Calculated properties

praseodymium aluminate (PrAlO3) (R-3c)
functional: GGA-PBEsol
net spin moment: 0.40 μ_B/atom